Computed values

Task: estimate the BEEF-vdW result for a neutral O vacancy in LaPtAlO6 (space group P312) (27-atom cell).
Answer: average DOS within approximately ±0.4 eV of the Fermi level 0.603 states/eV per atom

Task: estimate the r2SCAN result for the point defect Pd(Ag) (next to 10 Ag and 2 As) in tetragonal Ag₈As (space group I4/mmm) (substituted fraction x = 1/24).
Answer: average DOS within approximately ±0.4 eV of the Fermi level 0.294 states/eV per atom

Task: estimate the optB88-vdW result for orthorhombic Nb₂SnPb₃ (space group Fdd2).
Answer: average DOS within approximately ±0.4 eV of the Fermi level 0.582 states/eV per atom

Q: What does SG4 give for CdSe (space group Fm-3m)?
A: The average DOS within approximately ±0.4 eV of the Fermi level is 0.325 states/eV per atom.

Task: estimate the PBEsol result for the point defect V(N)× (next to 5 Hf and 1 Zr) in monoclinic ordered Hf₁.₅Zr₀.₅N (space group C2/m) (calculated in a cell of 36 atoms).
Answer: average DOS within approximately ±0.4 eV of the Fermi level 0.673 states/eV per atom

Task: estimate the PBEsol result for monoclinic Ag₇Cu₂ (space group C2/m).
Answer: average DOS within approximately ±0.4 eV of the Fermi level 0.291 states/eV per atom

Task: estimate the rVV10 result for triclinic ordered PtS₀.₇₅SeTe₀.₂₅ (space group P1).
Answer: average DOS within approximately ±0.4 eV of the Fermi level 0.262 states/eV per atom

Task: estimate the HSE03 result for orthorhombic Nb₂Rh₃Ni₃ (space group Pmmm).
Answer: average DOS within approximately ±0.4 eV of the Fermi level 0.447 states/eV per atom

Task: estimate the r2SCAN result for a neutral Ag vacancy in AgZn4 (space group C2/m) (30-atom cell).
Answer: average DOS within approximately ±0.4 eV of the Fermi level 0.266 states/eV per atom

Task: estimate the BEEF-vdW result for tetragonal PdAl₄Si (space group I4₁/amd).
Answer: average DOS within approximately ±0.4 eV of the Fermi level 0.278 states/eV per atom

Task: estimate the optPBE-vdW result for the point defect Pb(Bi) in A15 Nb₃Bi (substituted fraction x = 1/8).
Answer: average DOS within approximately ±0.4 eV of the Fermi level 0.832 states/eV per atom

Q: What does PBEsol give for the point defect Geᵢ× in tetragonal Sr₂Au₄ZnGe₃ (space group P4̄m2) (calculated in a cell of 30 atoms)?
A: The average DOS within approximately ±0.4 eV of the Fermi level is 0.360 states/eV per atom.

Q: What does PBEsol give for the point defect Gd(La) (site 1 of 2) in rhombohedral La₂CoSi (space group R3m) (substituted fraction x = 1/14)?
A: The average DOS within approximately ±0.4 eV of the Fermi level is 1.230 states/eV per atom, the degree of spin polarisation around E_F is -0.36 %, the net spin magnetic moment per cell is 7.181 Bohr magnetons and the max. atomic spin moment m_s is 7.017 Bohr magnetons.

Task: estimate the PBEsol result for Cr4Al13Si4 (space group I-4m2).
Answer: average DOS within approximately ±0.4 eV of the Fermi level 0.386 states/eV per atom, degree of spin polarisation around E_F 2.67 % and max. atomic spin moment m_s 0.280 Bohr magnetons

Q: What does HSE06 give for the point defect Ge(Au) in L12 AuCu₃ (substituted fraction x = 1/8)?
A: The average DOS within approximately ±0.4 eV of the Fermi level is 0.226 states/eV per atom.

Q: What does r2SCAN give for the point defect V(Ca)× in trigonal CaAuAl (space group P31m) (calculated in a cell of 27 atoms)?
A: The average DOS within approximately ±0.4 eV of the Fermi level is 0.478 states/eV per atom.